{"formula": "pair of neutral Ti and Hg atoms in vacuum", "case": "lowest electronic state found, unrestricted calculation", "xc": "scalar-relativistic r2SCAN", "⟨S**2⟩ at r = 0.7 Å": 6.02, "⟨S**2⟩ at r = 0.8 Å": 6.02, "⟨S**2⟩ at r = 0.9 Å": 6.02, "⟨S**2⟩ at r = 1 Å": 6.02, "⟨S**2⟩ at r = 1.1 Å": 6.02, "⟨S**2⟩ at r = 1.2 Å": 6.02}
{"formula": "pair of neutral Ru and Ir atoms in vacuum", "case": "lowest electronic state found, unrestricted calculation", "xc": "scalar-relativistic r2SCAN", "⟨S**2⟩ at r = 1.5 Å": 0.75, "⟨S**2⟩ at r = 1.6 Å": 0.76, "⟨S**2⟩ at r = 1.8 Å": 1.29, "⟨S**2⟩ at r = 2 Å": 8.80}
{"formula": "pair of neutral N and Ba atoms in vacuum", "case": "lowest electronic state found, unrestricted calculation", "xc": "scalar-relativistic r2SCAN", "⟨S**2⟩ at r = 0.5 Å": 0.77, "⟨S**2⟩ at r = 0.6 Å": 0.75, "⟨S**2⟩ at r = 0.7 Å": 0.75, "⟨S**2⟩ at r = 0.8 Å": 0.75, "⟨S**2⟩ at r = 0.9 Å": 0.75, "⟨S**2⟩ at r = 1 Å": 0.75}
{"formula": "an isolated pair of neutral Na and Pd atoms", "case": "lowest electronic state found, spin-unrestricted", "xc": "scalar-relativistic r2SCAN", "⟨S**2⟩ at r = 1.8 Å": 0.76, "⟨S**2⟩ at r = 2 Å": 0.77, "⟨S**2⟩ at r = 2.2 Å": 0.77}
{"formula": "pair of neutral K and Te atoms in vacuum", "case": "lowest electronic state found, unrestricted calculation", "xc": "scalar-relativistic r2SCAN", "⟨S**2⟩ at r = 1.2 Å": 0.75, "⟨S**2⟩ at r = 1.3 Å": 0.75, "⟨S**2⟩ at r = 1.4 Å": 0.75, "⟨S**2⟩ at r = 1.5 Å": 0.75, "⟨S**2⟩ at r = 1.6 Å": 0.75, "⟨S**2⟩ at r = 1.8 Å": 0.75}
{"formula": "pair of neutral S and Ag atoms in vacuum", "case": "lowest electronic state found, unrestricted calculation", "xc": "scalar-relativistic r2SCAN", "⟨S**2⟩ at r = 0.6 Å": 0.75, "⟨S**2⟩ at r = 0.7 Å": 0.75, "⟨S**2⟩ at r = 0.8 Å": 0.76, "⟨S**2⟩ at r = 0.9 Å": 0.76, "⟨S**2⟩ at r = 1 Å": 0.76, "⟨S**2⟩ at r = 1.1 Å": 0.76}
{"formula": "pair of neutral K and Xe atoms in vacuum", "case": "lowest electronic state found, unrestricted calculation", "xc": "scalar-relativistic r2SCAN", "⟨S**2⟩ at r = 1.2 Å": 3.76, "⟨S**2⟩ at r = 1.3 Å": 0.77, "⟨S**2⟩ at r = 1.4 Å": 0.83, "⟨S**2⟩ at r = 1.5 Å": 0.75, "⟨S**2⟩ at r = 1.6 Å": 0.75, "⟨S**2⟩ at r = 1.8 Å": 0.75}
{"formula": "pair of neutral Ti and Mn atoms in vacuum", "case": "lowest electronic state found, unrestricted calculation", "xc": "scalar-relativistic r2SCAN", "⟨S**2⟩ at r = 1.1 Å": 0.75, "⟨S**2⟩ at r = 1.2 Å": 0.75, "⟨S**2⟩ at r = 1.3 Å": 0.75, "⟨S**2⟩ at r = 1.4 Å": 0.75, "⟨S**2⟩ at r = 1.5 Å": 0.76, "⟨S**2⟩ at r = 1.6 Å": 1.26}
{"formula": "pair of neutral P and Ge atoms in vacuum", "case": "lowest electronic state found, unrestricted calculation", "xc": "scalar-relativistic r2SCAN", "⟨S**2⟩ at r = 1.1 Å": 0.76, "⟨S**2⟩ at r = 1.2 Å": 0.76, "⟨S**2⟩ at r = 1.3 Å": 0.76, "⟨S**2⟩ at r = 1.4 Å": 0.76, "⟨S**2⟩ at r = 1.5 Å": 0.76, "⟨S**2⟩ at r = 1.6 Å": 0.76}
{"formula": "pair of neutral Os and Au atoms in vacuum", "case": "lowest electronic state found, unrestricted calculation", "xc": "scalar-relativistic r2SCAN", "⟨S**2⟩ at r = 1 Å": 3.76, "⟨S**2⟩ at r = 1.1 Å": 3.76, "⟨S**2⟩ at r = 1.2 Å": 3.76, "⟨S**2⟩ at r = 1.3 Å": 0.76, "⟨S**2⟩ at r = 1.4 Å": 0.76, "⟨S**2⟩ at r = 1.5 Å": 3.76}
{"formula": "an isolated pair of neutral F and In atoms", "case": "lowest electronic state found, spin-unrestricted", "xc": "scalar-relativistic r2SCAN", "⟨S**2⟩ at r = 1.1 Å": 0.00, "⟨S**2⟩ at r = 1.2 Å": 0.00, "⟨S**2⟩ at r = 1.3 Å": 0.00, "⟨S**2⟩ at r = 1.4 Å": 0.00, "⟨S**2⟩ at r = 1.5 Å": 0.00, "⟨S**2⟩ at r = 1.6 Å": 0.00}
{"formula": "pair of neutral N and Fe atoms in vacuum", "case": "lowest electronic state found, unrestricted calculation", "xc": "scalar-relativistic r2SCAN", "⟨S**2⟩ at r = 0.9 Å": 0.75, "⟨S**2⟩ at r = 1 Å": 0.75, "⟨S**2⟩ at r = 1.1 Å": 0.75, "⟨S**2⟩ at r = 1.2 Å": 0.75, "⟨S**2⟩ at r = 1.3 Å": 3.77, "⟨S**2⟩ at r = 1.4 Å": 3.82}
{"formula": "an isolated pair of neutral N and Pt atoms", "case": "lowest electronic state found, spin-unrestricted", "xc": "scalar-relativistic r2SCAN", "⟨S**2⟩ at r = 1.1 Å": 0.75, "⟨S**2⟩ at r = 1.2 Å": 0.75, "⟨S**2⟩ at r = 1.3 Å": 0.76, "⟨S**2⟩ at r = 1.4 Å": 0.76, "⟨S**2⟩ at r = 1.5 Å": 0.76}
{"formula": "pair of neutral Cr and Mo atoms in vacuum", "case": "lowest electronic state found, unrestricted calculation", "xc": "scalar-relativistic r2SCAN", "⟨S**2⟩ at r = 0.6 Å": 2.00, "⟨S**2⟩ at r = 0.7 Å": 0.00, "⟨S**2⟩ at r = 0.8 Å": 0.00, "⟨S**2⟩ at r = 0.9 Å": 0.00, "⟨S**2⟩ at r = 1 Å": 0.00, "⟨S**2⟩ at r = 1.1 Å": 0.00}
{"formula": "pair of neutral Cs and Hf atoms in vacuum", "case": "lowest electronic state found, unrestricted calculation", "xc": "scalar-relativistic r2SCAN", "⟨S**2⟩ at r = 2.6 Å": 3.84, "⟨S**2⟩ at r = 2.8 Å": 3.85, "⟨S**2⟩ at r = 3 Å": 3.86}
{"formula": "pair of neutral Zn and Ag atoms in vacuum", "case": "lowest electronic state found, unrestricted calculation", "xc": "scalar-relativistic r2SCAN", "⟨S**2⟩ at r = 2.2 Å": 0.77, "⟨S**2⟩ at r = 2.4 Å": 0.77}